{"formula": "Al2 As1 B4 P3 Sb2", "sg": "Cm", "xc": "GGA-PBEsol", "m_h* (harmonic average over directions) [m_e]": 0.281, "G_VRH [GPa]": 73.23, "E_Hill [GPa]": 178.1, "maximum zone-centre vibrational frequency of the computational cell [cm⁻¹]": 704.3, "energy of mixing ΔE_mix (reference states: AlB2P2Sb and AlB2As2Sb, both in space group P3m1) [meV per atom]": -23.14, "ν (Hill average)": 0.216}
{"formula": "YInSe3", "sg": "R3m", "xc": "rev-vdW-DF2", "m_h* (harmonic average over directions) [m_e]": 0.472}
{"formula": "Ge1 S2 Se2 Sn1", "sg": "Cm", "case": "sheet, 2 layers", "xc": "r²SCAN+D3(BJ)", "m_h* (harmonic average over directions) [m_e]": 0.512}
{"formula": "YMoN3", "sg": "P21/m", "xc": "r²SCAN", "m_h* (harmonic average over directions) [m_e]": 0.748}
{"formula": "H3 Li1 O2", "sg": "C2/m", "xc": "SG4", "m_h* (harmonic average over directions) [m_e]": 3.325}
{"formula": "Li4SnPbS4Se2", "sg": "Cm", "xc": "PBEsol+D3", "m_h* (harmonic average over directions) [m_e]": 0.659}
{"formula": "F8 Ge2 Zr1", "sg": "C2/m", "xc": "rev-vdW-DF2", "m_h* (harmonic average over directions) [m_e]": 1.513}
{"formula": "Ba2 O2 S2 Si1", "sg": "P21/m", "xc": "GGA-PBEsol", "m_h* (harmonic average over directions) [m_e]": 1.194, "G_VRH [GPa]": 22.93, "E_Hill [GPa]": 58.71, "ν (Hill average)": 0.281, "longitudinal acoustic velocity (polycrystalline average) [km s⁻¹]": 4.114}
{"formula": "Cd1 Cl3 F1 Rb2", "sg": "Immm", "xc": "r²SCAN", "remark": "doubtful", "m_h* (harmonic average over directions) [m_e]": 1.238}
{"formula": "Ba2 Se1 Sr2 Te3", "sg": "Cmmm", "xc": "LAK", "m_h* (harmonic average over directions) [m_e]": 0.520, "energy of mixing ΔE_mix (reference states: Ba4SeTe3 and Sr4SeTe3, both in space group Cmmm) [meV per atom]": 18.04}
{"formula": "Br4 Pt1 Tl2", "sg": "P4/mmm", "xc": "GGA-PBEsol", "m_h* (harmonic average over directions) [m_e]": 0.450}
{"formula": "F2 H4 K3 Sc1", "sg": "P-1", "xc": "HSE", "remark": "doubtful", "m_h* (harmonic average over directions) [m_e]": 1.884}
{"formula": "Mg2 O8 V2 Zn1", "sg": "C2/m", "xc": "SOGGA11", "m_h* (harmonic average over directions) [m_e]": 1.821, "energy of mixing ΔE_mix (reference states: Mg3V2O8 and Zn3V2O8, both in space group R-3m) [meV per atom]": -3.595}
{"formula": "Mg1 Ni1 O3", "sg": "R-3", "xc": "rVV10", "remark": "doubtful", "m_h* (harmonic average over directions) [m_e]": 4.641}
{"formula": "Ca7 O4 Pb1 Po4", "sg": "I-42m", "xc": "r²SCAN", "m_h* (harmonic average over directions) [m_e]": 0.474, "energy of mixing ΔE_mix (reference states: Pb2OPo and Ca2OPo, both in space group P4/nmm) [meV per atom]": 29.66}
{"formula": "Cd4 Se1 Te4 Zn1", "sg": "I-4m2", "xc": "PBEsol+U", "m_h* (harmonic average over directions) [m_e]": 0.137}
{"formula": "Mn2 O8 S1 Se1", "sg": "Amm2", "xc": "DFT-LDA", "m_h* (harmonic average over directions) [m_e]": 1.192, "largest single-site spin moment (m_max) [Bohr magnetons]": 4.794}
{"formula": "LiNbO3-type ZnSnO3", "sg": "R3c", "xc": "r²SCAN", "m_h* (harmonic average over directions) [m_e]": 2.287}
{"formula": "Cr3 Cs2 K1 Te6", "sg": "C2/m", "xc": "rMS-RPBEl", "m_h* (harmonic average over directions) [m_e]": 0.402, "largest single-site spin moment (m_max) [Bohr magnetons]": 3.312, "energy of mixing ΔE_mix (reference states: CsCrTe2 and KCrTe2, both in space group R-3m) [meV per atom]": 6.778}
{"formula": "Ba1 O6 Pb1 Zr2", "sg": "Fm-3m", "xc": "GGA-PBEsol", "remark": "doubtful", "m_h* (harmonic average over directions) [m_e]": 1.545}
{"formula": "calcite-type InBO3", "xc": "mBJ", "m_h* (harmonic average over directions) [m_e]": 1.849}
{"formula": "Hf1 Mg1 O3", "sg": "R-3", "xc": "r²SCAN+D3(BJ)", "remark": "doubtful", "m_h* (harmonic average over directions) [m_e]": 2.127}
{"formula": "Ga4 In2 S3 Te3", "sg": "Cm", "case": "sheet, 1 layer", "xc": "r²SCAN+D3(BJ)-ATM", "m_h* (harmonic average over directions) [m_e]": 0.277}
{"formula": "Mg2C", "sg": "Fm-3m", "xc": "HSE", "m_h* (harmonic average over directions) [m_e]": 0.371, "G_VRH [GPa]": 88.64, "E_Hill [GPa]": 205.2, "elastic constant C11 [GPa]": 301.0, "elastic constant C12 [GPa]": -0.66, "elastic constant C44 [GPa]": 61.17}